When Rh3ReAs4 (Pm) ((001) biaxial strain, ε_∥ = +2%, ε_⊥ = 0) is calculated with r²SCAN+SOC, the density of states within about 0.2 eV of the Fermi level is 0.502 states/eV per atom.
We ran TM on Co7Pd (P-6m2) ((10-10)-plane biaxial strain: +0.5%) and found that its density of states within about 0.2 eV of the Fermi level is 0.843 states/eV per atom, its spin polarisation near the Fermi level is -65.10 % and its largest spin moment on one atom is 1.728 μB.
When Rb2CdPbTe4 (I-42m) (constrained to the Rb2CdGeTe4 lattice) is calculated with PBEsol, the density of states within about 0.2 eV of the Fermi level is 0.126 states/eV per atom, the elastic constant C11 is 35.47 GPa, the elastic constant C12 is 14.23 GPa, the elastic constant C13 is 11.80 GPa, the elastic constant C33 is 39.62 GPa and the Poisson's ratio (Hill average) is 0.347.
When PdPtGe (P6_3mc) ((0001) biaxial strain, ε_∥ = +2.4%, ε_⊥ = 0) is calculated with TM, the density of states within about 0.2 eV of the Fermi level is 0.358 states/eV per atom.
When LaZrAs2 (R-3m) is calculated with OFR2, the density of states within about 0.2 eV of the Fermi level is 0.459 states/eV per atom and the mean Fermi velocity is 5.295 10⁵ m/s.
We ran HSE06 on AgRh2CoAl4 (R-3m) and found that its density of states within about 0.2 eV of the Fermi level is 0.361 states/eV per atom.
When TaMoC2 (P-6m2) (shear strain of +6.75% between the [0001] and [11-20] directions) is calculated with HSE06, the density of states within about 0.2 eV of the Fermi level is 0.360 states/eV per atom and the mean Fermi velocity is 5.174 10⁵ m/s.
When Y4FeZn3 (P4/mmm) is calculated with PBEsol+SOC, the density of states within about 0.2 eV of the Fermi level is 1.133 states/eV per atom, the largest spin moment on one atom is 1.561 μB and the largest orbital moment on one atom, in size is 0.063 μB.
When AuAsSe (P2_1/m) is calculated with PBEsol, the density of states within about 0.2 eV of the Fermi level is 0.368 states/eV per atom.
We ran PBEsol on NiIn5 (P4/mmm) and found that its density of states within about 0.2 eV of the Fermi level is 0.542 states/eV per atom and its energy relative to the Pmma structure is 52.42 meV/atom.
We ran mBEEF on FeCo5Al4 (P4/mmm) (at 20 gigapascals) and found that its density of states within about 0.2 eV of the Fermi level is 0.240 states/eV per atom, its spin polarisation near the Fermi level is 54.03 % and its largest spin moment on one atom is 2.915 μB.
We ran rVV10 on Mg2Cu (Fm-3m) (constrained to the Mg2Ni lattice) and found that its density of states within about 0.2 eV of the Fermi level is 0.451 states/eV per atom and its mean Fermi velocity is 9.637 10⁵ m/s.